Computed values

a shorted capacitor of polar (Pca21) Hf0.5Zr0.5O2 (001) between Mo(110) electrodes, 8 cation planes thick, ordered alloy, bcc Mo strained to fit the film, abrupt single-domain model, polarization counted from cubic fluorite, with Sc in place of all the outermost cations and 1/2 O removed for each outermost cation at its top interface, polarized away from the top interface, planes counted from the interface that the polarization points away from
functional: r2SCAN+rVV10
remark: not checked against measurements
out-of-plane polar cation-anion offset in cation plane 2: 0.24 Å
out-of-plane polar cation-anion offset in cation plane 3: 0.24 Å
out-of-plane polar cation-anion offset in cation plane 4: 0.24 Å
out-of-plane polar cation-anion offset in cation plane 5: 0.24 Å
out-of-plane polar cation-anion offset in cation plane 6: 0.25 Å
out-of-plane polar cation-anion offset in cation plane 7: 0.24 Å

W/o-ZrO2/W stack in short circuit ((001)-oriented Pca2_1 film, (110)-oriented metal), 8 cation planes thick, bcc W strained to fit the film, abrupt single-domain model, polarization counted from cubic fluorite, with 1/2 O removed and 1/2 N added for each outermost cation at its top interface, polarized toward the top interface, planes counted from the interface that the polarization points away from
functional: r2SCAN+rVV10
remark: not checked against measurements
out-of-plane polar cation-anion offset in cation plane 2: 0.25 Å
out-of-plane polar cation-anion offset in cation plane 3: 0.27 Å
out-of-plane polar cation-anion offset in cation plane 4: 0.27 Å
out-of-plane polar cation-anion offset in cation plane 5: 0.28 Å
out-of-plane polar cation-anion offset in cation plane 6: 0.28 Å
out-of-plane polar cation-anion offset in cation plane 7: 0.28 Å